At the TASK level, an O dangling bond (backed by two Hf) near the interface of amorphous HfO2 on monolayer MoS2 (1.2 Å into the amorphous HfO2 from interface 1) (remark: one site in one model; one charge is only metastable; the glass itself may hold the carrier; the same calculation in HSE06 missed its lab check) shows a transition level above valence band of monolayer MoS2 (+1/0) of -0.07 eV, a transition level above valence band of monolayer MoS2 (+1/-1) of -0.17 eV and a transition level above valence band of monolayer MoS2 (0/-1) of -0.27 eV.